La12Co6Ge (Im-3, #204) by r²SCAN -> ΔH_f -0.08 eV atom⁻¹
Rh2IrGe4 (C2/m, #12) by r²SCAN -> ΔH_f -0.38 eV atom⁻¹
CuZr4Te8 (F-43m, #216) by r2SCAN+rVV10 -> ΔH_f -0.94 eV atom⁻¹
La6Ge2Si (Immm, #71) by r²SCAN -> ΔH_f -0.62 eV atom⁻¹
Ga3Al (I4/mmm, #139) by r²SCAN -> ΔH_f 0.13 eV atom⁻¹
C7H11NNiO8 (P-1, #2) by r2SCAN+U+rVV10 -> ΔH_f -0.77 eV atom⁻¹
Pd7Sn (Fm-3m) by r²SCAN -> ΔH_f -0.26 eV atom⁻¹
Fr2LiVS4 (Fddd) by r2SCAN+rVV10 -> ΔH_f -1.39 eV atom⁻¹
RhSi3P2 (P1, #1) by r²SCAN -> ΔH_f -0.41 eV atom⁻¹
LiLa2NpS6 (P21/c, #14) by r²SCAN -> ΔH_f -2.01 eV atom⁻¹
Pd3Pt (Cmmm, #65) by r²SCAN -> ΔH_f -0.03 eV atom⁻¹
BaSr3Mn4O12 (P-6m2) by r2SCAN+U -> ΔH_f -2.53 eV atom⁻¹
BaCa2YAu4 (R-3m, #166) by r²SCAN -> ΔH_f -0.81 eV atom⁻¹
CsTlV2Br8 (R-3, #148) by r2SCAN+U+rVV10 -> ΔH_f -1.15 eV atom⁻¹
Hf2Pt2AlBi (I-42d, #122) by r²SCAN -> ΔH_f -0.97 eV atom⁻¹
BiTiO3Cl (C2/m, #12) by r2SCAN+rVV10 -> ΔH_f -2.40 eV atom⁻¹
Sr2CuGe2 (C2/m) by r²SCAN -> ΔH_f -0.55 eV atom⁻¹
MnPtAu2 (I4/mmm, #139) by r²SCAN -> ΔH_f -0.33 eV atom⁻¹
Cs2AgF4 (I4/mmm) by r²SCAN -> ΔH_f -2.31 eV atom⁻¹
TaFeCoZn (F-43m, #216) by r²SCAN -> ΔH_f -0.08 eV atom⁻¹
NaAmPO4 (P3m1, #156) by r²SCAN -> ΔH_f -2.68 eV atom⁻¹
KUPuBr6 (P-31c, #163) by r2SCAN+U -> ΔH_f -1.87 eV atom⁻¹
AgAu2PS4 (I222, #23) by r2SCAN+rVV10 -> ΔH_f -0.14 eV atom⁻¹
Li6US6 (R-3m) by r²SCAN -> ΔH_f -1.45 eV atom⁻¹